[BLYP] tetragonal LaIrAl3(100) surface (I4mm, no. 107), 8.6 Å film: electron work function = 3.46 eV
[DFT (r2SCAN)] tetragonal Zr3Au(110) surface (P4/mmm, no. 123), 4.5 Å film: electron work function = 3.95 eV
[DFT-PBEsol] tetragonal Nb4SiBi2(100) surface (I4/mcm, no. 140), 10.5 Å film: electron work function = 4.27 eV
[DFT (r2SCAN)] rhombohedral Ba2MgAu(11-20) surface (R3m, no. 160), 9.5 Å film: electron work function = 2.67 eV
[r²SCAN+SOC] MoPt3Cu2 (P4/mmm), (101) surface, 10.7 Å film: electron work function = 5.05 eV
[hybrid DFT (HSE06)] tetragonal ordered Ta0.2Nb0.8Mn(101) surface (P4/mmm, no. 123), 8.9 Å film: electron work function = 3.76 eV
[DFT-PBEsol] monoclinic LaHfNbN3(100) surface (P21/m, no. 11), 11.1 Å film: electron work function = 3.03 eV
[hybrid DFT (HSE06)] TiV5, slab cut parallel to the (110) plane, about 14 Å thick ({211} on the underlying cubic axes): electron work function = 3.84 eV